PBE0 predicts that Sr2H4SeS3 [Cm] (under uniaxial strain of -1% in the [001] direction) has a calculated band gap of 5.04 eV.

RPA@r²SCAN gives Li2BaGeO4 [I-42m] an energy of formation of -2.44 eV per atom.

DFT-HSE06 predicts that Sn8Si7C [R3m] has a calculated band gap of 0.00 eV.

HSE03 gives Re2CoSn3 [Cmmm] a volume of 19.1 Å³ per atom.

DFT (LDA) gives MgCd4SeTe4 [Imm2] (remark: doubtful: it includes the strain energy of another functional's geometry) an energy of formation of -0.47 eV per atom.

DFT-PBEsol predicts that PtCuAgZn [P4mm] has a lowest optical phonon at the zone centre (negative if imaginary) of 96.73 cm⁻¹, a resistivity from phonons at 300 K (in the basal plane) of 4.968 μΩ cm, a resistivity from phonons at 300 K (along c) of 4.441 μΩ cm, an electron-phonon coupling constant λ of 0.198 and an electrons' mean free path at 300 K of 22.78 nm.

PET-OMAD-S+D3(BJ) (machine-learned potential) predicts that GaBNAs [P-6m2] (biaxially strained by -3% in the (0001) plane) (remark: doubtful: it relaxed to a cell whose proportions differ from the given one's by over 8%) has an energy relative to the unstrained cell of 49.68 meV/atom and a mean in-plane stress, positive in tension of -19.05 GPa.

DFT-HSE06 predicts that ScZrN [P-6m2] (biaxially strained by +0.75% in the (11-20) plane) has a volume of 16.0 Å³ per atom.

DFT (LDA) predicts that AuCN [R3m] (remark: doubtful: it relaxed to a cell whose proportions differ from the given one's by over 8%) has a volume of 15.9 Å³ per atom.

PET-OMAD-S (machine-learned potential) predicts that NaLi3Br4 [Pm-3m] has a bulk modulus of 28 GPa.

DFT-PBEsol predicts that WNb2Mo5 [I4/mmm] has an elastic constant C33 of 463.9 GPa, an elastic constant C44 of 93.52 GPa, a Poisson's ratio (Hill average) of 0.309, a longitudinal speed of sound in a polycrystal of 6.089 km/s, a transverse speed of sound in a polycrystal of 3.199 km/s and an elastic Debye temperature of 424.0 K.

PET-OMAD-S (machine-learned potential) predicts that Sn4PbSe5 [I4/m] has a volume of 26.7 Å³ per atom.